Calculated properties

| Crystal | Symmetry | experiment | Theory | Result |
|---|---|---|---|---|
| D4-ordered silver antimony telluride | - | AgSbTe2 (Fm-3m): density = 7.12 g/cm³ (X-ray density) | r2SCAN+rVV10 | density 7.25 g/cm³; energy above competing phases 9 meV/atom; cohesive energy 2.84 eV/atom; states at Fermi level 0.21 per eV per atom |
| KLaO2 | R-3m | density = 4.72 g/cm³ (α-NaFeO2 type, X-ray density) | r2SCAN | density 4.69 g/cm³; energy above competing phases -112 meV/atom; cohesive energy 5.48 eV/atom |
| Ti2NbIn | Fm-3m | - | r2SCAN | density 6.97 g/cm³; energy above competing phases 42 meV/atom; cohesive energy 4.71 eV/atom; states at Fermi level 0.83 per eV per atom |
| Cu5ZnAl3 | P-62m | - | r2SCAN | density 6.71 g/cm³; energy above competing phases 53 meV/atom; cohesive energy 3.69 eV/atom; states at Fermi level 0.25 per eV per atom |
| Bi2HgSnF5 | P-1, triclinic | - | r2SCAN | density 7.62 g/cm³; energy above competing phases 55 meV/atom; cohesive energy 3.32 eV/atom |
| Cu6GeWS8 | F-43m | Cu6GeWS8 (catamarcaite, hexagonal, P63mc): density = 4.892 g/cm³ (calculated from X-ray cell) | r2SCAN | density 4.91 g/cm³; energy above competing phases -12 meV/atom; cohesive energy 4.16 eV/atom |
| CdSb2Te4 | R-3m, rhombohedral | - | r2SCAN+rVV10 | density 6.54 g/cm³; energy above competing phases 21 meV/atom; cohesive energy 2.64 eV/atom |
| Hg2As2O7 | C2/c, monoclinic | - | r2SCAN | density 6.97 g/cm³; cohesive energy 3.40 eV/atom |